HSE06 gives K on Al's site in Ga3AlP4 [P-43m] (an ordered alloy) a charge-state transition level (-/2-) referenced to the VBM of 1.24 eV and a charge-state transition level (-/2-) under the CBM of 1.05 eV.